Relaxed structures from a DFT study of Si on Hf's site near the interface of monoclinic HfO2(001) on amorphous SiO2

They can include metastable forms and reference structures, such as a clean host or a free molecule. Learned potentials proposed many of the starting structures, and made any amorphous part.

A periodic cell (Hf49O178Si40, charge +2), relaxed in HSE06:
267
Lattice="11.4649 0 0 0.1224 11.5557 0 0 0 26.6217" pbc="T T T"
O 1.001 6.519 0.039
O 3.413 11.198 0.028
O 10.516 1.793 0.101
O 0.509 3.989 0.08
O 8.055 8.757 0.079
O 6.249 4.078 0.285
O 2.806 2.202 0.543
O 9.649 5.345 0.491
O 0.713 9.134 0.484
O 5.633 6.831 0.642
O 7.497 0.19 0.653
Si 4.088 6.414 0.67
Hf 5.724 11.383 0.678
O 3.256 7.873 1.113
Hf 9.973 9.08 1.087
Hf 0.801 2.207 1.227
Hf 7.802 4.48 1.268
Hf 9.144 0.809 1.431
Hf 4.781 3.173 1.366
Hf 2.333 10.114 1.534
O 3.797 5.095 1.578
Hf 0.152 5.541 1.604
Hf 6.845 7.964 1.67
O 1.174 0.244 1.766
O 8.356 2.68 1.822
O 5.853 9.685 1.858
O 10.605 7.357 1.965
O 5.476 1.436 2.349
O 10.148 10.665 2.409
O 0.931 3.744 2.549
O 7.756 6.169 2.47
O 3.268 8.323 2.472
O 10.846 1.71 2.743
O 8.588 8.675 2.717
O 6.322 4.004 2.808
O 3.842 10.935 2.751
O 1.594 6.221 2.889
O 3.569 2.932 3.148
O 10.286 5.087 3.199
O 8.172 0.558 3.294
O 1.27 9.716 3.269
O 5.854 7.568 3.419
Hf 0.228 0.001 3.704
Hf 7.161 2.291 3.715
Hf 2.579 4.637 3.75
Hf 9.468 6.941 3.715
Hf 4.889 9.385 3.748
Hf 3.97 1.089 4.004
Hf 8.665 10.305 4.149
Hf 10.852 3.347 4.176
Hf 6.298 5.681 4.179
Hf 1.683 7.882 4.17
O 1.947 0.823 4.368
O 8.862 3.024 4.52
O 4.307 5.382 4.466
O 6.654 10.032 4.454
O 11.184 7.537 4.58
O 5.858 1.33 5.017
O 3.603 8.295 5.041
O 1.312 3.664 5.101
O 8.208 5.936 5.108
O 10.552 10.563 5.053
O 11.175 1.473 5.34
O 4.387 10.755 5.324
O 6.61 3.792 5.375
O 2.068 6.091 5.432
O 8.938 8.397 5.361
O 3.594 2.086 5.846
O 10.498 4.39 5.945
O 1.335 8.945 5.928
O 8.274 11.306 5.927
O 5.942 6.625 6.005
Hf 1.604 1.752 6.304
Hf 6.265 10.981 6.322
Hf 8.478 4.064 6.369
Hf 3.93 6.358 6.384
Hf 10.82 8.621 6.381
Hf 9.901 0.434 6.747
Hf 5.314 2.769 6.727
Hf 3.091 9.667 6.72
Hf 0.759 5.074 6.829
Hf 7.682 7.358 6.805
O 2.128 11.452 7.008
O 8.973 2.248 7.138
O 4.375 4.555 7.14
O 6.706 9.139 7.089
O 11.307 6.863 7.247
O 6.197 1.059 7.647
O 10.868 10.277 7.647
O 1.643 3.353 7.706
O 3.995 7.975 7.704
O 8.56 5.662 7.761
O 0.103 1.286 7.948
O 4.769 10.529 7.912
O 7.012 3.626 7.987
O 2.448 5.915 8.041
O 9.339 8.196 8.025
O 8.817 0.088 8.517
O 4.256 2.434 8.508
O 2.017 9.314 8.49
O 11.146 4.709 8.617
O 6.642 7.037 8.653
Hf 7.902 1.881 8.921
Hf 5.651 8.818 8.94
Hf 1.084 11.114 8.889
Hf 3.318 4.216 8.993
Hf 10.215 6.517 9.092
Hf 4.684 0.607 9.294
Hf 0.148 2.893 9.396
Hf 9.365 9.832 9.383
Hf 7.086 5.216 9.456
Hf 2.472 7.564 9.463
O 2.692 0.277 9.651
O 7.373 9.54 9.72
O 9.628 2.438 9.869
O 5.086 4.886 9.862
O 0.518 7.097 9.927
O 6.574 0.856 10.248
O 11.252 10.148 10.198
O 2.014 3.193 10.303
O 8.959 5.374 10.383
O 4.413 7.749 10.357
O 7.33 3.299 10.532
O 5.122 10.242 10.501
O 0.458 1.001 10.552
O 2.831 5.612 10.639
O 9.686 7.926 10.717
O 4.303 1.639 11.054
O 2.101 8.83 11.1
O 8.96 10.953 11.134
O 11.243 3.867 11.253
Hf 2.307 1.224 11.54
O 6.707 6.125 11.496
Hf 9.207 3.622 11.601
Hf 4.698 5.92 11.641
Hf 7.047 10.468 11.608
Hf 0.105 8.245 11.726
Hf 6.115 2.206 11.805
Hf 10.749 11.538 11.846
Hf 3.848 9.47 11.897
Hf 1.543 4.601 12.048
O 3.003 11.139 12.316
Hf 8.39 7.04 12.415
O 7.503 8.767 12.369
O 5.001 3.871 12.49
O 1.456 6.869 12.582
O 10.996 9.832 12.702
O 9.623 1.657 12.789
O 7.196 0.676 12.871
O 2.537 2.9 12.853
O 7.604 3.071 13.041
O 4.005 7.689 12.968
O 9.326 4.955 13.079
O 5.437 10.524 13.075
O 0.684 0.65 13.157
O 10.466 7.07 13.171
O 3.275 5.384 13.277
O 4.775 1.614 13.589
Si 3.991 3.126 13.557
O 0.446 4.776 13.647
Si 2.715 6.881 13.593
Si 8.238 1.705 13.65
Si 10.564 5.582 13.941
Si 5.026 0.066 14.237
O 1.599 9.827 14.263
O 8.051 6.935 14.373
Si 0.819 11.283 14.48
O 3.906 3.53 15.07
O 2.323 7.417 15.062
O 10.778 11.004 15.058
O 3.905 11.08 15.063
O 8.196 1.677 15.267
O 6.134 0.255 15.378
O 10.384 5.373 15.531
Si 1.622 8.805 15.536
O 8.971 9.083 15.582
O 1.5 0.409 15.728
Si 8.212 7.65 15.797
O 11.544 8.634 15.951
Si 10.361 9.755 16.019
Si 6.892 1.381 16.24
Si 2.896 11.136 16.308
O 6.002 2.732 16.446
O 6.755 7.865 16.429
Si 4.616 3.583 16.51
O 2.462 9.605 16.675
O 4.799 5.153 16.816
O 8.994 6.846 16.993
Si 10.232 5.816 17.076
O 3.534 2.967 17.526
O 10.265 10.303 17.517
O 3.418 0.326 17.57
O 0.117 6.55 17.572
O 7.218 0.763 17.693
O 4.556 7.71 17.659
Si 6.062 8.32 17.796
Si 4.178 6.153 17.934
O 6.303 9.904 17.894
O 2.596 5.982 18.075
O 10.02 4.628 18.2
Si 3.087 1.689 18.385
O 1.518 1.695 18.727
Si 7.048 11.076 18.72
Si 1.188 6.346 18.753
Si 10.079 10.569 19.081
O 6.628 7.693 19.197
O 4.902 5.694 19.306
O 8.483 10.672 19.37
O 10.756 0.355 19.466
O 1.338 7.69 19.618
O 3.994 1.723 19.704
Si 10.718 4.344 19.666
O 0.653 5.157 19.707
Si 0.399 1.445 19.871
O 10.763 9.37 19.941
O 5.991 11.403 19.894
O 11.034 2.811 20.021
Si 6.107 6.439 20.062
O 7.331 5.431 20.307
Si 0.746 8.891 20.484
O 1.845 10.091 20.464
Si 4.838 0.782 20.693
O 9.777 4.842 20.89
O 1.195 0.961 21.227
Si 8.317 5.008 21.507
O 5.478 6.832 21.522
O 5.822 1.721 21.556
Si 2.229 11.208 21.582
O 3.827 11.527 21.56
O 5.191 4.204 22.043
O 0.588 8.439 22.047
O 7.732 3.616 22.159
Si 6.239 3.014 22.385
Si 5.064 5.715 22.605
O 8.321 6.213 22.626
O 1.781 10.556 23.036
O 3.603 5.868 23.235
Si 0.807 9.292 23.389
O 6.055 2.515 23.932
O 6.068 5.837 23.877
Si 7.443 6.651 23.915
O 10.838 9.772 23.963
O 7.136 8.206 24.192
O 10.171 0.671 24.331
O 11.332 2.943 24.411
O 1.781 4.703 24.483
O 8.339 10.408 24.524
O 3.541 1.45 24.606
O 1.343 8.336 24.617
Si 3.282 5.195 24.662
O 10.745 5.426 24.714
Si 9.874 10.736 24.799
Si 4.822 2.433 24.932
O 4.171 3.907 25.115
Si 0.383 4.312 25.095
Si 11.131 1.58 25.204
O 8.247 6.178 25.247
Si 7.338 9.389 25.281
O 1.146 1.017 25.687
Si 9.764 6.183 25.723
O 3.523 6.298 25.804
O 6.006 10.137 25.755
O 10.405 7.728 25.887
Si 2.774 1.032 25.971
Si 0.644 7.918 26.008
O 5.23 1.774 26.384
O 10.067 10.696 26.42

A periodic cell (Hf49O178Si40, charge +1, net moment 1 μB), relaxed in HSE06:
267
Lattice="11.4649 0 0 0.1224 11.5557 0 0 0 26.6217" pbc="T T T"
O 10.504 1.822 0.059
O 0.529 4.048 0.051
O 1.091 6.648 0.083
O 7.938 8.875 0.137
O 3.451 11.249 0.106
O 5.805 4.437 0.212
O 3.008 8.579 0.173
Si 4.665 5.675 0.394
O 2.786 2.229 0.487
O 0.654 9.228 0.529
O 7.451 0.241 0.596
O 9.616 5.256 0.586
O 5.604 6.928 0.649
Hf 5.698 11.347 0.618
Hf 10.013 9.002 0.972
Hf 7.677 4.556 1.137
Hf 0.756 2.237 1.219
Hf 9.115 0.806 1.371
Hf 4.622 3.017 1.451
O 8.22 2.752 1.647
O 3.801 4.955 1.585
Hf 0.185 5.602 1.584
Hf 2.367 10.116 1.635
Hf 6.822 8.024 1.705
O 1.167 0.341 1.796
O 5.79 9.719 1.843
O 10.641 7.356 1.998
O 5.444 1.397 2.378
O 7.726 6.12 2.424
O 10.079 10.702 2.383
O 0.932 3.767 2.533
O 3.169 8.498 2.627
O 10.764 1.783 2.701
O 6.262 4.001 2.715
O 8.594 8.648 2.705
O 3.824 11.002 2.812
O 1.611 6.239 2.898
O 8.136 0.609 3.247
O 3.482 2.868 3.168
O 10.348 5.135 3.238
O 1.137 9.776 3.293
O 5.856 7.58 3.447
Hf 0.164 0.039 3.667
Hf 7.122 2.316 3.667
Hf 2.56 4.666 3.748
Hf 9.505 6.962 3.714
Hf 4.779 9.353 3.737
Hf 3.934 1.053 4.069
Hf 10.836 3.381 4.15
Hf 1.746 7.954 4.122
Hf 8.633 10.324 4.089
Hf 6.286 5.681 4.158
O 1.901 0.813 4.417
O 6.624 10.053 4.419
O 8.828 3.075 4.453
O 4.303 5.369 4.462
O 11.202 7.574 4.572
O 5.842 1.356 5.019
O 10.505 10.588 5.043
O 1.293 3.676 5.1
O 8.197 5.947 5.087
O 3.634 8.26 5.16
O 11.127 1.499 5.327
O 6.582 3.803 5.336
O 4.355 10.746 5.342
O 2.068 6.09 5.427
O 8.934 8.408 5.358
O 3.566 2.082 5.89
O 1.345 8.986 5.914
O 8.249 11.324 5.893
O 10.477 4.387 5.953
O 5.942 6.607 6.008
Hf 1.564 1.752 6.298
Hf 8.461 4.077 6.33
Hf 10.832 8.638 6.346
Hf 6.262 10.97 6.287
Hf 3.92 6.374 6.383
Hf 9.876 0.435 6.71
Hf 5.302 2.772 6.716
Hf 0.751 5.086 6.806
Hf 7.683 7.365 6.777
Hf 3.083 9.666 6.753
O 2.123 11.465 7.038
O 8.936 2.249 7.102
O 4.36 4.553 7.138
O 6.697 9.139 7.083
O 11.3 6.875 7.235
O 6.182 1.059 7.638
O 10.858 10.294 7.637
O 1.629 3.365 7.71
O 8.552 5.666 7.744
O 3.982 7.967 7.761
O 0.079 1.3 7.939
O 4.769 10.525 7.923
O 6.997 3.638 7.965
O 2.434 5.923 8.039
O 9.334 8.204 8.023
O 8.797 0.091 8.499
O 4.263 2.443 8.523
O 1.992 9.314 8.505
O 11.141 4.724 8.614
O 6.645 7.044 8.652
Hf 7.89 1.886 8.891
Hf 5.651 8.818 8.938
Hf 1.069 11.127 8.879
Hf 3.311 4.22 8.978
Hf 10.214 6.528 9.073
Hf 4.681 0.607 9.281
Hf 0.142 2.907 9.379
Hf 7.084 5.22 9.428
Hf 9.361 9.843 9.36
Hf 2.474 7.563 9.463
O 2.687 0.272 9.659
O 7.376 9.539 9.723
O 9.617 2.454 9.847
O 5.083 4.905 9.852
O 0.512 7.109 9.924
O 6.571 0.857 10.236
O 11.241 10.148 10.196
O 2.009 3.194 10.303
O 8.95 5.381 10.373
O 4.416 7.752 10.38
O 0.45 1.007 10.547
O 7.319 3.303 10.512
O 5.123 10.242 10.505
O 2.825 5.615 10.633
O 9.681 7.922 10.727
O 4.301 1.631 11.057
O 2.098 8.836 11.107
O 8.956 10.963 11.124
O 11.237 3.877 11.246
Hf 2.307 1.222 11.531
O 6.71 6.132 11.505
Hf 9.201 3.637 11.578
Hf 4.703 5.93 11.626
Hf 7.048 10.467 11.6
Hf 0.102 8.25 11.721
Hf 6.114 2.208 11.785
Hf 10.743 11.538 11.835
Hf 3.844 9.474 11.898
Hf 1.543 4.6 12.035
O 3.004 11.146 12.332
Hf 8.398 7.046 12.406
O 7.512 8.773 12.38
O 5 3.867 12.474
O 1.455 6.871 12.575
O 10.99 9.837 12.707
O 9.622 1.66 12.778
O 7.192 0.681 12.864
O 2.535 2.9 12.851
O 7.601 3.078 13.023
O 4.002 7.702 12.982
O 9.334 4.951 13.08
O 5.442 10.523 13.074
O 0.671 0.644 13.161
O 10.475 7.069 13.176
O 3.279 5.387 13.263
Si 3.993 3.126 13.542
O 4.771 1.613 13.593
Si 8.236 1.713 13.631
O 0.454 4.775 13.646
Si 2.715 6.88 13.585
Si 10.571 5.578 13.942
Si 5.026 0.066 14.23
O 1.594 9.814 14.264
O 8.084 6.941 14.383
Si 0.815 11.272 14.477
O 3.927 3.551 15.053
O 2.318 7.401 15.062
O 10.786 10.996 15.092
O 3.918 11.06 15.067
O 8.195 1.688 15.251
O 6.134 0.258 15.376
O 10.406 5.367 15.542
Si 1.619 8.788 15.532
O 8.967 9.1 15.618
O 1.51 0.4 15.718
Si 8.24 7.647 15.807
O 11.542 8.611 15.95
Si 10.372 9.745 16.047
Si 6.898 1.385 16.227
Si 2.898 11.119 16.3
O 6.007 2.733 16.449
Si 4.619 3.584 16.498
O 6.781 7.817 16.453
O 2.46 9.59 16.672
O 4.795 5.15 16.828
O 9.051 6.867 17.004
Si 10.275 5.821 17.088
O 3.527 2.954 17.494
O 3.411 0.309 17.569
O 0.183 6.525 17.578
O 10.311 10.257 17.561
O 7.241 0.763 17.678
O 4.593 7.704 17.703
Si 6.104 8.308 17.815
O 6.353 9.891 17.877
Si 4.225 6.144 17.976
O 10.036 4.661 18.241
O 2.649 5.986 18.178
Si 3.087 1.683 18.366
O 1.519 1.706 18.715
Si 7.073 11.077 18.705
Si 1.216 6.352 18.799
Si 10.102 10.562 19.117
O 6.682 7.705 19.222
O 5.008 5.669 19.309
O 8.501 10.685 19.376
O 10.772 0.36 19.473
O 4.004 1.728 19.678
Si 10.731 4.362 19.707
O 1.322 7.704 19.659
O 0.669 5.167 19.751
Si 0.411 1.457 19.87
O 5.992 11.396 19.859
O 11.04 2.818 20.022
O 10.768 9.389 20.026
Si 6.175 6.448 20.092
O 7.414 5.474 20.385
O 1.853 10.106 20.484
Si 0.761 8.902 20.552
Si 4.85 0.784 20.663
O 9.819 4.842 20.962
O 1.222 0.99 21.219
O 5.848 1.715 21.513
O 5.505 6.835 21.532
O 3.846 11.541 21.543
Si 8.36 4.987 21.594
Si 2.245 11.233 21.59
O 5.24 4.194 22.013
O 0.659 8.456 22.118
O 7.765 3.567 22.166
Si 6.262 2.987 22.376
Si 5.054 5.699 22.58
O 8.329 6.112 22.79
O 1.804 10.616 23.048
O 3.559 5.852 23.127
Si 0.885 9.322 23.462
O 6.077 2.448 23.91
O 5.99 5.797 23.904
O 10.915 9.76 24.043
Si 7.4 6.532 24.054
O 10.17 0.659 24.301
O 7.167 8.097 24.308
O 11.353 2.948 24.392
O 1.655 4.857 24.405
Si 3.215 5.113 24.521
O 8.368 10.333 24.472
O 3.593 1.265 24.617
O 1.558 8.451 24.668
O 4.012 3.734 24.767
O 10.603 5.403 24.782
Si 9.884 10.72 24.801
Si 4.804 2.342 24.871
Si 0.314 4.353 25.079
Si 11.127 1.578 25.173
Si 7.33 9.387 25.285
O 8.072 5.911 25.424
O 5.986 10.189 25.643
O 1.137 0.991 25.651
O 3.695 5.999 25.776
Si 9.647 6.155 25.831
Si 2.748 0.998 25.973
O 10.049 7.678 26.011
Si 1.458 8.117 26.246
O 5.266 1.867 26.379
O 10.018 10.749 26.422

A periodic cell (Hf49O178Si40), relaxed in HSE06:
267
Lattice="11.4649 0 0 0.1224 11.5557 0 0 0 26.6217" pbc="T T T"
O 0.493 3.987 0.034
O 10.487 1.777 0.086
O 7.922 8.85 0.132
O 3.403 11.186 0.073
O 6.16 4.169 0.234
Si 3.924 6.545 0.422
O 2.987 7.971 0.375
O 2.784 2.219 0.488
O 9.632 5.286 0.527
O 0.777 9.152 0.516
O 7.457 0.237 0.624
O 5.439 7.051 0.591
Hf 5.686 11.408 0.675
Hf 10.01 8.98 0.964
Hf 0.777 2.212 1.207
Hf 7.749 4.511 1.212
Hf 4.708 3.273 1.302
Hf 9.112 0.798 1.413
O 3.691 5.218 1.392
Hf 0.13 5.561 1.567
Hf 2.379 10.059 1.64
Hf 6.769 8 1.663
O 1.182 0.294 1.787
O 8.288 2.707 1.791
O 5.807 9.74 1.874
O 10.629 7.345 1.992
O 5.45 1.54 2.32
O 7.698 6.192 2.42
O 10.095 10.701 2.397
O 0.911 3.771 2.525
O 10.795 1.765 2.72
O 8.588 8.67 2.694
O 6.266 4.066 2.772
O 3.198 8.564 2.781
O 3.869 11.068 2.764
O 1.566 6.275 2.883
O 3.53 3.019 3.104
O 10.277 5.114 3.211
O 8.117 0.59 3.28
O 1.129 9.771 3.281
O 5.84 7.61 3.455
Hf 0.182 0.036 3.656
Hf 7.116 2.331 3.652
Hf 2.534 4.707 3.733
Hf 9.481 6.983 3.694
Hf 4.795 9.404 3.762
Hf 3.943 1.171 3.961
Hf 10.823 3.38 4.143
Hf 6.273 5.724 4.146
Hf 8.644 10.321 4.091
Hf 1.758 7.966 4.156
O 1.916 0.879 4.368
O 8.829 3.062 4.495
O 4.279 5.433 4.453
O 6.647 10.062 4.454
O 11.185 7.593 4.571
O 5.822 1.364 4.993
O 1.28 3.71 5.088
O 8.189 5.964 5.089
O 10.514 10.598 5.054
O 3.656 8.273 5.237
O 11.143 1.509 5.336
O 4.349 10.776 5.343
O 6.578 3.817 5.353
O 2.053 6.123 5.436
O 8.925 8.422 5.365
O 3.567 2.148 5.834
O 10.474 4.415 5.946
O 1.343 9.018 5.923
O 8.258 11.341 5.913
O 5.942 6.622 6.031
Hf 1.584 1.774 6.27
Hf 8.456 4.093 6.325
Hf 10.829 8.657 6.336
Hf 6.262 10.996 6.275
Hf 3.921 6.405 6.385
Hf 9.881 0.454 6.705
Hf 5.296 2.793 6.693
Hf 0.743 5.104 6.795
Hf 7.68 7.382 6.776
Hf 3.1 9.689 6.756
O 2.128 11.493 7.027
O 8.951 2.274 7.12
O 4.362 4.572 7.141
O 6.694 9.157 7.096
O 11.3 6.895 7.239
O 6.185 1.089 7.632
O 10.86 10.315 7.644
O 1.629 3.387 7.697
O 8.555 5.688 7.753
O 3.986 7.983 7.8
O 0.086 1.321 7.946
O 4.773 10.547 7.928
O 7.001 3.659 7.973
O 2.433 5.943 8.043
O 9.337 8.226 8.03
O 8.804 0.113 8.51
O 4.244 2.45 8.502
O 1.995 9.337 8.511
O 11.137 4.739 8.614
O 6.651 7.062 8.67
Hf 7.895 1.906 8.886
Hf 5.658 8.835 8.939
Hf 1.071 11.147 8.868
Hf 3.313 4.237 8.963
Hf 10.217 6.547 9.067
Hf 4.688 0.628 9.269
Hf 0.145 2.922 9.366
Hf 7.089 5.234 9.423
Hf 9.369 9.867 9.353
Hf 2.483 7.582 9.458
O 2.694 0.285 9.656
O 7.386 9.555 9.73
O 9.623 2.468 9.857
O 5.087 4.914 9.857
O 0.517 7.127 9.925
O 6.574 0.87 10.235
O 11.248 10.164 10.199
O 2.009 3.209 10.294
O 8.95 5.401 10.387
O 4.422 7.764 10.4
O 7.324 3.318 10.517
O 5.13 10.255 10.509
O 0.456 1.021 10.55
O 2.829 5.627 10.634
O 9.687 7.933 10.736
O 4.306 1.656 11.047
O 2.103 8.85 11.113
O 8.963 10.975 11.133
O 11.242 3.896 11.245
Hf 2.316 1.23 11.516
O 6.712 6.143 11.518
Hf 9.207 3.651 11.575
Hf 4.708 5.944 11.624
Hf 7.057 10.473 11.598
Hf 0.111 8.261 11.719
Hf 6.121 2.219 11.78
Hf 10.752 11.548 11.834
Hf 3.85 9.482 11.897
Hf 1.548 4.611 12.024
O 3.013 11.16 12.332
Hf 8.412 7.052 12.391
O 7.524 8.78 12.383
O 5.006 3.873 12.487
O 1.464 6.883 12.579
O 11.001 9.848 12.712
O 9.627 1.666 12.786
O 2.536 2.907 12.837
O 7.194 0.69 12.865
O 7.606 3.088 13.026
O 4.007 7.717 12.994
O 9.345 4.952 13.089
O 5.449 10.52 13.079
O 0.67 0.65 13.171
O 10.489 7.073 13.175
O 3.288 5.395 13.269
Si 3.99 3.122 13.535
O 4.774 1.612 13.581
Si 8.239 1.722 13.63
O 0.469 4.783 13.647
Si 2.722 6.887 13.588
Si 10.585 5.583 13.941
Si 5.027 0.07 14.224
O 1.599 9.819 14.271
O 8.113 6.946 14.378
Si 0.813 11.273 14.481
O 3.89 3.502 15.057
O 2.327 7.404 15.07
O 10.789 10.992 15.107
O 3.916 11.073 15.064
O 8.193 1.693 15.253
O 6.131 0.262 15.375
O 10.427 5.367 15.545
Si 1.631 8.793 15.538
O 1.506 0.402 15.726
O 8.978 9.095 15.655
Si 8.255 7.635 15.808
O 0.091 8.61 15.962
Si 10.387 9.742 16.069
Si 6.895 1.387 16.227
Si 2.902 11.13 16.3
O 6.002 2.737 16.446
O 6.786 7.791 16.437
Si 4.607 3.58 16.488
O 2.472 9.598 16.675
O 4.763 5.161 16.758
O 9.053 6.844 17.009
Si 10.287 5.811 17.093
O 3.541 2.969 17.525
O 3.422 0.323 17.564
O 0.184 6.53 17.588
O 10.347 10.255 17.585
O 7.239 0.76 17.676
O 4.602 7.703 17.69
Si 6.122 8.287 17.802
Si 4.226 6.14 17.936
O 6.398 9.867 17.86
O 10.061 4.645 18.244
O 2.652 5.995 18.168
Si 3.111 1.686 18.386
Si 7.091 11.062 18.698
O 1.547 1.705 18.751
Si 1.224 6.36 18.803
Si 10.129 10.566 19.139
O 5.037 5.617 19.23
O 6.695 7.667 19.201
O 8.523 10.691 19.375
O 10.793 0.367 19.496
O 4.044 1.715 19.686
Si 10.748 4.362 19.721
O 1.335 7.714 19.655
O 0.684 5.174 19.757
O 5.991 11.348 19.842
Si 0.438 1.456 19.907
Si 6.181 6.395 20.049
O 11.071 2.823 20.051
O 10.791 9.397 20.057
O 7.415 5.418 20.345
O 1.879 10.106 20.501
Si 0.787 8.9 20.576
Si 4.887 0.76 20.668
O 9.824 4.854 20.96
O 1.245 0.978 21.252
O 5.933 1.671 21.48
O 5.469 6.78 21.464
Si 8.356 4.99 21.586
Si 2.274 11.219 21.623
O 3.875 11.538 21.556
O 5.287 4.139 21.956
O 0.708 8.431 22.131
O 7.8 3.562 22.185
Si 6.303 2.949 22.366
Si 5.045 5.637 22.523
O 8.28 6.165 22.723
O 3.52 5.683 22.994
O 1.846 10.58 23.07
Si 0.931 9.277 23.497
O 5.963 5.809 23.843
O 6.051 2.402 23.881
Si 7.361 6.574 24.014
O 10.947 9.722 24.034
O 10.171 0.607 24.309
O 1.648 4.675 24.346
O 7.077 8.134 24.284
O 11.232 2.925 24.398
Si 3.188 5.048 24.445
O 8.384 10.296 24.482
O 3.544 1.283 24.592
O 10.617 5.415 24.727
O 1.605 8.401 24.687
Si 9.906 10.664 24.806
Si 4.79 2.322 24.862
O 4.068 3.758 24.855
Si 0.278 4.316 25.062
Si 11.093 1.553 25.192
O 8.103 5.989 25.337
Si 7.301 9.396 25.295
O 3.558 6.133 25.536
O 1.122 1.011 25.662
O 5.99 10.236 25.685
Si 9.663 6.19 25.771
Si 2.745 0.986 25.98
O 10.051 7.719 25.979
Si 1.5 7.964 26.252
O 5.206 1.815 26.359
O 10.059 10.694 26.422
O 0.91 6.522 26.592
